DFT results

We ran GGA-PBEsol on HfS2 in Fd-3m and found that its hole effective mass (harmonic mean over directions) is 0.387 m_e, its GH is 31.06 GPa, its Hill-averaged Young's modulus is 75.87 GPa, its stiffness matrix element C11 is 74.75 GPa, its stiffness matrix element C12 is 30.73 GPa and its stiffness matrix element C44 is 39.12 GPa.

When a two-dimensional crystal of AlCl3 in R-3, #148 (3 monolayers) is calculated with rVV10 (remark: doubtful), the hole effective mass (harmonic mean over directions) is 2.142 m_e.

We ran r2SCAN+D3(BJ)-ATM on Li2HfCl6 in R-3, #148 and found that its hole effective mass (harmonic mean over directions) is 1.580 m_e.

When ordered Zn0.25Cd0.75SiAs2 in C2, #5 is calculated with r²SCAN, the hole effective mass (harmonic mean over directions) is 0.177 m_e and the energy relative to the composition-weighted average of ZnSiAs2 and CdSiAs2 in their I-42d forms is 9.857 meV per atom.

We ran SG4 on CaPdO3 in Cmcm, #63 and found that its hole effective mass (harmonic mean over directions) is 2.147 m_e, its GH is 76.69 GPa, its Hill-averaged Young's modulus is 197.6 GPa, its Hill-averaged Poisson ratio is 0.288, its longitudinal wave velocity of the polycrystalline aggregate is 6.657 km s⁻¹ and its aggregate shear-wave velocity VS is 3.630 km s⁻¹.

When a two-dimensional crystal of GeSbTe in Pnna, #52 (2 monolayers) is calculated with r2SCAN+D3(BJ) (remark: doubtful), the hole effective mass (harmonic mean over directions) is 0.896 m_e.

We ran vdW-DF-cx on LiMgH3 in R-3, #148 (remark: doubtful) and found that its hole effective mass (harmonic mean over directions) is 1.152 m_e.

We ran MGGAC on PbGe3STe3 in Cm and found that its hole effective mass (harmonic mean over directions) is 0.269 m_e.

We ran HSE on ordered BaCuCrTe0.5S2.5 in Pm, #6 (remark: doubtful) and found that its hole effective mass (harmonic mean over directions) is 0.996 m_e.

We ran HLE17 on Cd4HgTeSSe3 in Pm and found that its hole effective mass (harmonic mean over directions) is 0.326 m_e.

When SiSTe in P21/c, #14 is calculated with MS0, the hole effective mass (harmonic mean over directions) is 1.500 m_e and the optical transition energy (median) is 5.915 eV.

When SrGe2IBr5 in Cm, #8 is calculated with LDA, the hole effective mass (harmonic mean over directions) is 1.971 m_e.

When RbKMgSnTe4 in I222, #23 is calculated with r²SCAN, the hole effective mass (harmonic mean over directions) is 0.702 m_e, the GH is 11.09 GPa, the Hill-averaged Young's modulus is 27.63 GPa, the energy relative to the composition-weighted average of K2MgSnTe4 and Rb2MgSnTe4 in their I-42m forms is 2.120 meV per atom, the Hill-averaged Poisson ratio is 0.245 and the longitudinal wave velocity of the polycrystalline aggregate is 2.709 km s⁻¹.

When KNaLa2Sn4O12 in I4/mmm is calculated with r²SCAN (remark: doubtful), the hole effective mass (harmonic mean over directions) is 1.959 m_e.

We ran LDA on CsClF6 in R-3 and found that its hole effective mass (harmonic mean over directions) is 2.886 m_e.

We ran HSE on Fe4AsP3Se4 in P1, #1 (remark: doubtful) and found that its hole effective mass (harmonic mean over directions) is 1.507 m_e.

When ZrHf2S6 in P-31m is calculated with rMS-RPBEl, the hole effective mass (harmonic mean over directions) is 0.812 m_e.

We ran LDA on a two-dimensional crystal of HgTeCl in P-1, #2 (3 monolayers) and found that its hole effective mass (harmonic mean over directions) is 0.266 m_e.

When Mo3S2Se3Te in Cm is calculated with r2SCAN+D3(BJ)-ATM+SOC, the hole effective mass (harmonic mean over directions) is 0.961 m_e.

When Ca2MgS3 in P-3m1, #164 is calculated with LDA, the hole effective mass (harmonic mean over directions) is 0.494 m_e.

When ordered InP0.8Sb0.2 in Cm, #8 is calculated with r²SCAN (remark: doubtful), the hole effective mass (harmonic mean over directions) is 0.118 m_e.

When Be6Hg2Mg3ZnTe12 in Cm is calculated with HSE, the hole effective mass (harmonic mean over directions) is 0.430 m_e and the energy relative to the composition-weighted average of Be3HgZn2Te6 and Be3HgMg2Te6 in their P3m1 forms is 2.015 meV per atom.

When HfSeHBr in R3m, #160 is calculated with BEEF-vdW, the hole effective mass (harmonic mean over directions) is 0.733 m_e.

We ran GGA-PBEsol on ordered AgGa0.5Al0.5O2 in I-4, #82 (remark: doubtful: the gap is so narrow that the bands may be inverted) and found that its hole effective mass (harmonic mean over directions) is 2.516 m_e.

We ran TASK on In2AlGaO6 in Cm and found that its hole effective mass (harmonic mean over directions) is 1.635 m_e and its optical transition energy (median) is 11.77 eV.

When a two-dimensional crystal of InS in R-3m, #166 (4 monolayers) is calculated with rVV10, the hole effective mass (harmonic mean over directions) is 2.634 m_e.

We ran r²SCAN on GaAl5P3Sb3 in Pmm2, #25 and found that its hole effective mass (harmonic mean over directions) is 0.266 m_e, its GH is 41.44 GPa, its Hill-averaged Young's modulus is 103.7 GPa, its Hill-averaged Poisson ratio is 0.251, its hardness (Vickers, empirical estimate) is 6.258 GPa and its longitudinal wave velocity of the polycrystalline aggregate is 5.775 km s⁻¹.

We ran optB88-vdW on NaAlSe2 in C2/m, #12 and found that its hole effective mass (harmonic mean over directions) is 1.585 m_e.

When Ba4Bi2S in I4/mmm is calculated with r²SCAN, the hole effective mass (harmonic mean over directions) is 0.552 m_e.

When spinel Sn3N4 in Fd-3m, #227 is calculated with SOGGA (remark: doubtful), the hole effective mass (harmonic mean over directions) is 0.801 m_e.

When a two-dimensional crystal of MnC2O6 in R-3, #148 (2 monolayers) is calculated with r²SCAN, the hole effective mass (harmonic mean over directions) is 1.378 m_e and the largest atomic spin magnetic moment is 2.696 μ_B.

When CsRb2MgBr5 in Immm is calculated with HSE (remark: doubtful), the hole effective mass (harmonic mean over directions) is 2.218 m_e.